Mn_Si at the (110) twin boundary of MnP-type NiSi, one solute atom per 0.68 nm² by RPBE (remark: not checked against measurements) => ΔE_seg for the lowest-energy segregation site, bulk NiSi substitutional reference (negative = attractive) -0.73 eV